Simulation summary

Tetrakis(dimethylamido)hafnium adsorbed on a full inhibitor layer of butyltrihydroxysilane (bound by Si(nBu)(OH)3 + H* → SiC4H11O2* + H2O; 2.8 per nm²) on amorphous SiO2 film surface with an areal OH density of 4.1/nm² (1.45 nm² cell, gas at 10 Pa) was studied in transition-state theory on rev-vdW-DF2//r2SCAN+rVV10 (remark: not checked against measurements; one patch of a glass that a learned potential made; the slab has a lower form; with estimated vibrations), where its log10 of the fractional coverage of physisorbed or chemisorbed intact molecules in equilibrium with the gas at 250 °C, not counting reactions equals -7.7.
Within r2SCAN meta-GGA, an In atom (neighbours O at 2.13, 2.16, 2.18, 2.18 and 2.22 Å; nearest metal Ga at 3.10 Å; 2.36 Å from the defect) at an O vacancy (charge +1; the missing O was bonded to 3 In; nearest metals In at 1.8 Å, In at 2.3 Å, In at 2.4 Å, Ga at 2.9 Å and Ga at 3.5 Å) in a-InGaZnO4 (cooling rate 3 K/ps) (remark: not checked against measurements; a learned potential made the glass; it may ionize in a larger cell; this method's Ga and In couplings were 30 to 70% too small in two measured radicals; the isotropic part lacks core polarization; this form is never the stable one in HSE06) is found to have an a_iso(¹¹⁵In) of 239 MHz, a ¹¹⁵In A-tensor principal value (smallest by absolute value) of 233 MHz, an A_mid(¹¹⁵In) (hyperfine principal value of intermediate magnitude) of 233 MHz and a principal hyperfine parameter Aii of ¹¹⁵In (largest in magnitude) of 251 MHz.